With PBEsol, we obtain for CoPdPt2Ge2Si2 (I4mm) an a of 4.776 Å, a c of 9.911 Å, a density of 11.12 g/cm^3, an average nearest-neighbor distance ⟨d_NN⟩ of 2.415 Å, a min. Co–1NN distance of 2.283 Å and a longest Co–X distance (X = first-shell neighbor) of 2.507 Å. Calculations on Pb4S2SeTe (Pm) (+2.25% biaxial strain in the (100) plane) with LDA yield a volume per atom of 28.1 A^3/atom. With PBE+D3(BJ), we obtain for Sc2Sb2SeTe5 (R3m) (remark: doubtful: the gap is so narrow that the bands may be crossed or inverted) a calculated E_g of 0.09 eV. With SevenNet-l3i5 (machine-learned potential), we obtain for B4P3N (P-43m) a ΔE_f of -0.30 eV per atom. With PBE+D3(BJ), we obtain for ordered GaTe0.25Se0.75 (P3m1) (-0.75% uniaxial strain parallel to [1-100]) a calculated E_g of 0.51 eV. Calculations on KBi2TaO6 (P4mm) with MACE-MPA-0 (machine-learned potential) yield a volume per atom of 15.6 A^3/atom. With SevenNet-l3i5 (machine-learned potential), we obtain for Tl3CeF6 (Fm-3m) a volume per atom of 23.7 A^3/atom. With WC, we obtain for VO2(R) ((001) plane strained biaxially by +2%) a net magnetic moment μ of 0.31 Bohr magnetons per atom.